| crystal | symmetry | method | result |
|---|---|---|---|
| K2CeW3O12 | No. 166 | DFT (r2SCAN) | distance between the nearest tungsten and oxygen atoms 1.89 Å; distance between the nearest cerium and oxygen atoms 2.24 Å; distance between the nearest potassium and oxygen atoms 2.78 Å |
| ordered Sn2Se2.5S0.5 | No. 12 | r2SCAN+rVV10 | distance between the nearest tin and selenium atoms 2.71 Å; distance between the nearest tin and sulfur atoms 2.83 Å |